{"compound": "orthorhombic barium magnesium zinc nitride (BaMg40Zn7N32)", "space_group": "Imm2, orthorhombic", "system": "(121) surface plane", "method": "r2SCAN", "remark": "perhaps lowered by a distortion", "E_surf [J m-2]": 1.23}